{"formula": "monoclinic BiCu2O4", "sg": "C2/c", "case": "Sb_Bi, 1-in-4 replacement", "xc": "r2SCAN meta-GGA", "N(E) within ~0.4 eV of EF [states/eV per atom]": 0.220, "spin polarisation in the vicinity of the Fermi level [%]": 41.28, "total magnetic moment per cell [μB]": 5.935, "largest local spin magnetic moment μ_spin [μB]": 0.599}
{"formula": "kesterite-type copper zinc tin sulfide", "case": "Y_Sn, 1-in-4 replacement", "xc": "MACE-MPA-0 (machine-learned potential)", "substitutional energy [eV]": -3.01}